Computed values

BeCu2 (I4/mmm) / HSE06 / bulk modulus 138 GPa
Ga2AlPSb2 (I-4m2) / PBEsol / bulk modulus 71 GPa
ordered Ga0.2In0.8N (Imm2) / PBEsol / bulk modulus 143 GPa
MgGa2Se4 (P-42m) / LDA / bulk modulus 45 GPa
Li2BaTe2 (P-3m1) / PBEsol / bulk modulus 29 GPa
ZrP (Fm-3m) / PET-OMAD-S (machine-learned potential) / bulk modulus 139 GPa
RbLuTe2 (R-3m) / PET-OMAD-S+D3(BJ) (machine-learned potential) / bulk modulus 33 GPa
In3SbSe2 (I4/mmm) / PBEsol / bulk modulus 58 GPa
Rb2LaScS4 (P-3m1) / PBEsol / bulk modulus 44 GPa
MgZn2S2Te (P3m1) / PET-OMat-S (machine-learned potential) / bulk modulus 52 GPa
Cd3Ga3Bi3SeS2 (Cm) / SevenNet-0 (machine-learned potential) / bulk modulus 32 GPa
SrLaFe2O6 (Fm-3m) / PBEsol / bulk modulus 183 GPa
ScAgS2 (P-421m) / PET-MAD-S 1.6 (machine-learned potential) / bulk modulus 71 GPa
LiTlMoF6 (P312) / PBEsol / bulk modulus 28 GPa
Si2TeS3 (C2) / PBEsol / bulk modulus 24 GPa
NaLiZnSnSe4 (Pc) / PET-OMat-S (machine-learned potential) / bulk modulus 29 GPa